Compound, Symmetry, System, Functional, Remark, Electron effective mass [electron masses], experiment
ordered Si₀.₇₅Ge₀.₂₅O₂, #47, uniaxial strain ∥ [100]: +1%, GLLB-SC, -, 0.48, -
Al₂B₃N₄P, #44, +3.38% [001]/[100] shear strain, GGA-PBE, -, 0.52, -
C₂HfSi, #186, +1.6% isotropic strain within the (0001) plane, optB88-vdW, -, 0.34, -
ordered Sn₀.₅Ge₀.₅S₀.₅Te₀.₅, #160, -, r²SCAN, -, 0.23, -
CdMnSe₂, #8, uniaxial strain ∥ [001]: +1.5%, DFT-LDA, -, 0.13, -
AlCdInTe₄, #82, -, DFT-LDA, -, 0.12, -
O₂Si, #180, -1.2% isotropic strain within the (101̄0) plane, r²SCAN, -, 0.53, "O2Si (amorphous): electron mass 0.5 m_e (film, tunnelling effective mass, thermally grown thin oxide, Fowler-Nordheim tunnelling)"
greenockite (CdS), -, +6.75% [0001]/[11̄00] shear strain, r²SCAN, -, 0.15, unstrained CdS (P63mc): electron mass 0.21 m_e (average weighted mass)
F₅Nb, #87, -, r²SCAN, doubtful, 2.83, -
MnO₂, #102, -, GGA-PBE, -, 1.26, -
Sb₂SnTe₄, -, sheet, r²SCAN, -, 0.11, -
Ca₂O₆PbTi, #123, -, GGA-PBEsol, -, 0.22, -
O₆Pb₂SnZr, #225, -, GGA-PBE, -, 0.28, -
MnSiCO, Cm, +1.5% biaxial strain in the (001) plane, revTPSS, -, 1.18, -
GaHgInTe₄, #82, -, r²SCAN, -, 0.11, -
10H-SZn, #186, +1.6% isotropic strain within the (0001) plane, DFT-LDA, -, 0.16, unstrained SZn (phase not stated): electron mass 0.28 m_e (at Γ)
Al3InN4, Pm-3m, "-3% uniaxial strain along [110], other dimensions held", SCAN, -, 0.37, -
ordered Sn₀.₇₅Ge₀.₂₅O, #12, -, DFT-LDA, -, 0.37, -
rock-salt MgS, -, "(111) biaxial strain, ε∥ = +2.25%, ε⊥ = 0", TASK, -, 0.39, -
InGaO3, R3c, "+4.5% uniaxial strain along [0001], other dimensions held", r²SCAN, -, 0.20, -
AlGa₂In₃N₆, #157, -, GGA-PBEsol, -, 0.09, -
Mg2ZrTiO6, I4/m, -, GGA-PBEsol, -, 0.36, -
ordered WS₁.₇₅Se₀.₂₅, #156, -, rev-vdW-DF2, -, 0.58, -
Ba₂O₆ScTa, #25, -1% isotropic strain within the (010) plane, GGA-PBE, -, 0.45, -
ordered NaTa₀.₅Nb₀.₅O₃, #146, external pressure of 4 GPa, r²SCAN, -, 0.72, -
Cd5S3SeTe, Imm2, -, GGA-PBEsol, -, 0.07, -
ordered In₀.₅Al₀.₅BN₂, #156, -, GGA-PBE, -, 0.38, -
Cs₂O₈RbTa, #121, -, DFT-LDA, -, 1.20, -
cubic Br₃CsSn, #221, -, GGA-PBE, -, 0.14, -
cubic perovskite HfO₃Pb, -, -, PW91, -, 0.28, -
SrPbSnTiO6, I-4, -0.75% biaxial strain in the (100) plane, GGA-PBE, doubtful, 0.65, -
β-NaS, -, -, PBE+D3, -, 0.49, -